Calculated properties

Task: estimate the TASK result for interstitial H near the interface of amorphous HfO2 on amorphous InGa3Zn2O8 (0.2 Å into the amorphous InGa3Zn2O8 from interface 1, bonded to 1 O at charge +1, bonded to 1 Hf + 1 Zn at charge -1) (remark: one site in one model; shallow levels aren't counted).
Answer: stable charge q between the valence and conduction band edges of a-InGa3Zn2O8 1 e

Q: What does r2SCAN give for tungsten on the gallium site with added hydrogen near the interface of a-Al2O3 on a-InGa3Zn2O8 (0.6 Å into the amorphous InGa3Zn2O8 from interface 1) (remark: one site in one model; shallow levels aren't counted; the passivant doesn't stay bonded at the defect; includes a wider rearrangement of the stack)?
A: The stable charge q between the valence and conduction band edges of a-InGa3Zn2O8 is 4 e.